DFT results

1. amorphous Al2O3 with 7.2 OH per nm², N atom (in C6H19AlN3; bonded to H, 2 C and Al; donating an H bond to O) of reacted Al(NMe2)3 (turned into C6H19AlN3 (with H from the slab, on Al and O)), coverage 0.90 per nm²: HSE06 ΔSCF on r²SCAN+rVV10 geometries (remark: not checked against measurements; one small patch, and a learned potential made the glass; the surface is metastable, as it has a lower form; other products may be lower) N 1s XPS chemical shift from N bound to 2 C and one Al in gas-phase Al[N(CH3)2]3 2.63 eV